Computed values

| crystal | symmetry | theory | E_vac − E_F [eV] |
|---|---|---|---|
| delta′-Ti2N(100) slab | - | DFT (r2SCAN) | 3.26 |
| La3CoZn(10-2) slab | P2_1/m | DFT (r2SCAN) | 2.44 |